Simulation summary

Task: estimate the DFT (PBEsol) result for a monoclinic ScPdAu4(010) slab in #12 (film thickness 12.9 Å).
Answer: E_vac − EF 4.92 eV